Computed values

Task: estimate the rev-vdW-DF2//r2SCAN+rVV10 result for the etch step (*Si)2(*SiH)Si(OCH3) + H2O(g) → (*Si)2Si(OCH3)(OH) + *SiH2 (H2O breaking the Si-Si dimer bond) on dimerized Si(100)-(2×1) with one terminal Si-H bond per dimer atom (1.18 nm² supercell) (remark: not checked against measurements).
Answer: reactant adsorption energy (negative if bound) -0.33 eV and energy of reaction (infinitely separated reactants to product) -0.92 eV

Q: What does HSE06-D3(BJ)//r2SCAN+rVV10 give for the reaction O-MoCl4* + H2 → O-MoHCl3* + HCl (co-reactant's ligand exchange; following O-H* + MoCl5 → O-MoCl4* + HCl; the grafted Mo is bonded to one O of the surface) on hydroxylated α-cristobalite SiO2(101) with 4.9 single silanols per nm² (surface cell area 1.63 nm²) (remark: not checked against measurements)?
A: The adsorption energy before reaction (negative if bound) is -0.09 eV, the overall reaction energy, from separated reactants to separated products is 0.71 eV, the energy change from separated reactants to products still adsorbed on the surface is 0.42 eV and the energy cost of desorbing the gaseous product from the surface is 0.30 eV.